Formula & System & Method & Remark & Arrhenius desorption activation energy of the intact molecule at 250 °C [eV] & log10 of the rate constant for non-dissociative desorption in s⁻¹ at 150 °C & log10 of the rate constant for non-dissociative desorption in s⁻¹ at 250 °C & log10 of the rate constant for non-dissociative desorption in s⁻¹ at 350 °C \\
\hline
a-HfO$_{2}$ (6.7 OH/nm²) & HfCl4 adsorbed on a full inhibitor layer of butyltrihydroxysilane (bound by Si(nBu)(OH)3 + OH* → SiC4H11O3* + H2O; 4.2 per nm²), less one molecule per cell,, A = 1.19 nm² per cell & transition-state theory on optB88-vdW//r²SCAN+rVV10 & not checked against measurements; one patch of a glass that a learned potential made; the reference layer relaxed to a lower form; with estimated vibrations & 1.64 & -2.2 & 1.6 & 4.1 \\